{"compound": "tetraboron carbide (B4C)", "space_group": "Cm", "system": "tantalum at an interstitial site", "method": "DD-RSH-CAM", "Ta–C nearest-neighbour bond length for charge +3 [angstrom]": 1.96, "Ta–C nearest-neighbour bond length for charge +1 [angstrom]": 2.00, "Ta–B nearest-neighbour bond length for charge -1 [angstrom]": 2.07, "Ta–B nearest-neighbour bond length for charge -3 [angstrom]": 2.02}